{"formula": "cubic antiperovskite Mg3SbN", "case": "gap: HSE06, wavelength: 589, thickness: 500", "xc": "HSE06 (with PBE's spin-orbit coupling added)", "calculated offset of the smallest direct gap above the band gap in the presence of spin-orbit interaction [eV]": 0.15}